Calculated properties

At the r2SCAN+rVV10 level, the 197Au Mössbauer effect in AuInS2 (No. 121) shows an Au quadrupole splitting of -6.01 mm/s, an EFG Vzz (Au) of -54.6 ×10²¹ V/m² and a quadrupole asymmetry parameter for gold of 0.49.
At the r2SCAN level, the 193Ir Mössbauer effect in LaIr2Al10 (No. 63) shows an Ir quadrupole splitting of 0.83 mm/s, an EFG Vzz (Ir) of 5.19 ×10²¹ V/m² and a quadrupole asymmetry parameter for iridium of 0.50.
At the r2SCAN level, Ca3AgAu4 (No. 123) shows an EFG Vzz (Au) of 10.9 ×10²¹ V/m², a quadrupole asymmetry parameter for gold of 0.94, a size of the Au NMR quadrupolar coupling CQ of 145 MHz and a highest nuclear quadrupole resonance frequency of gold of 82.3 MHz.
At the r2SCAN level, the 197Au Mössbauer effect in BaAu2In (No. 166) shows an Au quadrupole splitting of 2.67 mm/s, an EFG Vzz (Au) of 25.2 ×10²¹ V/m² and a quadrupole asymmetry parameter for gold of 0.00.